When Sn at the bcc Mo Σ11 (332)[1-10] symmetric tilt boundary (energetically preferred site, 0.93 nm² of boundary area per solute atom) is calculated with r2SCAN, the distance from the Sn solute to the nearest Mo atom is 2.77 Å, the Bader charge on the Sn solute atom is -0.16 e and the Voronoi volume of the Sn solute is 18.6 Å³.